Calculated properties

LaZn4Ag2 [I4/mmm, tetragonal] was studied in DFT-PBEsol, where its bulk modulus equals 91 GPa.
Within optB88-vdW, Au4AgSn3 [Pmm2] (+2% uniaxial strain along [001]) (remark: doubtful: it relaxed to a cell whose proportions differ from the given one's by over 8%) is found to have a density of states within about 0.2 eV of the Fermi level of 0.377 states/eV per atom, an energy relative to the unstrained cell of 0.299 meV/atom and a uniaxial stress, positive in tension of 0.117 GPa.
Within Stillinger-Weber (force field), Zn4HgSeTe4 [I-4] (remark: without LO-TO splitting) is found to have a highest zone-center phonon of 301 cm⁻¹.
Within mBJ, CdInSbS [R3m, rhombohedral] is found to have a hole mass (harmonic mean over directions) of 0.181 m_e.
Within DFT-r2SCAN, W3Ag [Immm, orthorhombic] is found to have a formation energy of 0.61 eV per atom.
Sm2ZnGa [P4/mmm, tetragonal] was studied in PET-OMat-S (machine-learned potential), where its elastic constant C44 equals 40.62 GPa, its Poisson's ratio (Hill average) equals 0.300, its longitudinal speed of sound in a polycrystal equals 3.446 km/s, its transverse speed of sound in a polycrystal equals 1.841 km/s and its elastic Debye temperature equals 211.5 K.
Within PET-MAD-S 1.6+D3(BJ) (machine-learned potential), Ga3PAs2 [I-4m2, tetragonal] (biaxially strained by +2.4% in the (001) plane) is found to have an energy relative to the unstrained cell of 8.466 meV/atom and a mean in-plane stress, positive in tension of 2.565 GPa.
Cu3As2O8 [P-1] was studied in MACE-MPA-0 (machine-learned potential) (remark: not the ground state), where its lowest optical phonon at the zone centre (negative if imaginary) equals 79.05 cm⁻¹.